ωB97M-V//ωB97X-D3(BJ) predicts that gaseous GeCl(C2H4) (name: chloro(ethylene)germanium) (remark: not checked against measurements) has an IE_ad of 7.00 eV.
RPBE on r2SCAN geometries gives the ISF lying in the (111) plane of Cu [Fm-3m, cubic] (2% biaxial compressive strain in the plane) (remark: not checked against measurements) a fault energy per unit area of 34.8 mJ/m².
RPBE predicts that a Si₂Ge-back-bonded Ge dangling bond near the interface of SiO2 with strain-free Si0.5Ge0.5(001) (0.5 Å into the Si0.5Ge0.5 from interface 2, total charge 0, reaction: Ge• + H2 → Ge-H + H) (remark: one path at one site in one model; the released atom ends up bonded, not free; the same calculation in HSE06 missed its lab check) has an initial-state energy relative to the isolated neutral dangling bond and gas-phase H2 of 0.10 eV and an asymptotic reaction energy (separated reactants to separated products) of 1.62 eV.
detailed balance with unit sticking on optB88-vdW//rev-vdW-DF2 predicts that SiH3Cl adsorbed on the Mo(321) surface (remark: the same calculation in rev-vdW-DF2 missed its lab check on binding energies; some starts fell apart, so it may be short-lived) has a log10(k_des/s⁻¹) at 200 °C of -6.2, a log10(k_des/s⁻¹) at 300 °C of -2.3 and a log10(k_des/s⁻¹) at 400 °C of 0.5.
LDA gives ZrO2 with tantalum on 12.5% of its cation sites and charge-compensating vacancies on 3.12% of its cation sites, in the polar orthorhombic Pca2_1 phase (stress-free, single Zr27Ta4O64 special quasirandom structure, lowest-barrier path found without constraints for polarization reversal in 32 formula units) (remark: not checked against measurements) an energy barrier for polarization reversal of 30.5 meV per formula unit.
RPBE on rescaled r2SCAN geometries gives a freestanding 1.17-nm-thick (10-10)-oriented thin film of Ru [P63/mmc, hexagonal] (10-layer slab, Ru-terminated on both sides with an as-cut outer interlayer spacing of 0.78 Å, ordered N adlayer on the top surface at 8.7 atoms/nm²) (remark: functionals differ widely on its moments) a Fermi-level DOS normalized per conductor atom of 1.22 states/(eV atom).
r2SCAN ΔSCF on r2SCAN+rVV10 geometries gives a surface Hf atom (bonded to 6 O, and to N of the adsorbate; 1.8 Å below the adsorbate-free surface's top heavy atom; one of 2 alike) beside reacted Sn(NMe2)4 (turned into C8H25N4Sn (with H from the slab, on Hf and O)) on hydroxylated monoclinic HfO2(-111) surface (2.3 terminal OH/nm², 2.3 bridging OH/nm²) (surface coverage 0.76 nm⁻²) (remark: its lab check passed, but had no case like this; other products may be lower; less sure for a transition metal in a compound) a ΔE_B(Hf 4f7/2) relative to the substrate line of 0.15 eV, an initial-state Hf 4f7/2 chemical shift referenced to the substrate signal of 0.17 eV and a Hf 4f7/2 final-state shift vs. the substrate line of -0.02 eV.
HSE06 on r2SCAN geometries predicts that an O atom (neighbours Ga at 1.79 Å (which has 4 O), Zn at 1.97 Å (4 O), Zn at 1.97 Å (5 O); 2.46 Å from the defect) at interstitial H (charge 0; as H on metal; nearest metals Ga at 1.8 Å, Ga at 2.5 Å, Zn at 2.7 Å, Zn at 3.1 Å and Zn at 3.3 Å) in amorphous In-Ga-Zn-O (In:Ga:Zn = 1:3:6) (remark: a learned potential made the glass; this form is never the stable one in HSE06) has an A_iso(¹⁷O) of -8.2 MHz, a ¹⁷O hyperfine tensor eigenvalue closest to zero of 2.5 MHz, a principal ¹⁷O hyperfine coupling constant of intermediate magnitude of 2.9 MHz and a ¹⁷O hyperfine coupling A_zz (largest-magnitude principal value) of -29.9 MHz.
harmonic transition-state theory on r2SCAN+rVV10//rev-vdW-DF2 predicts that the reaction Ti(NH2)CpCl2* + H* → Ti(NH2)CpCl* + HCl* on N/Ti-terminated TiN(100) (remark: the same calculation in rev-vdW-DF2 missed its lab check on barriers; only an estimate, as no saddle converged; a reactant or product has no intact minimum) has a log10 of the site-normalized forward rate constant in s⁻¹ at unit coverages, 200 °C of -14.8, a log10 of the site-normalized forward rate constant in s⁻¹ at unit coverages, 300 °C of -9.6 and a log10 of the site-normalized forward rate constant in s⁻¹ at unit coverages, 400 °C of -6.0.
RPBE gives Si3N4 [P63/m, hexagonal] (β-Si3N4 type, strained along the (10-10) normal, no transverse cell relaxation) a true stress at 18% tensile strain of 49.3 GPa, a true stress at 18.4% tensile strain of 49.3 GPa, a true stress at 18.8% tensile strain of 49.3 GPa, a true stress at 19.1% tensile strain of 48.6 GPa and a true stress at 19.5% tensile strain of 44.3 GPa.
PBE0-D3(BJ)//ωB97X-D3(BJ) predicts that the polar dissociation of an isolated MoF4Cl molecule to MoF4⁺ and Cl⁻ by electron impact (remark: not checked against measurements) has a 0 K thermochemical limit for the reaction of 8.61 eV.
GGA-PBEsol predicts that rutile TiO2 with 2 Sc for Ti and 1 O vacancy in 8 formula units (lowest arrangement found, (001) film at -2% biaxial strain, space group Imm2, the ideal rutile cell's axes a ≤ b) (remark: the same calculation in PBEsol on the r2SCAN+rVV10 structure missed its lab check) has an ion-clamped dielectric constant in the a direction of 5.83, an electronic dielectric constant ε_∞ along b of 5.83 and a high-frequency dielectric constant along c of 6.44.